First-principles data

compound	symmetry	functional	formation energy [eV/atom]
La4SnBiON	Pmn2_1, no. 31	DFT (r2SCAN)	-1.7
NaInP2S6	R3	r²SCAN+rVV10	-0.7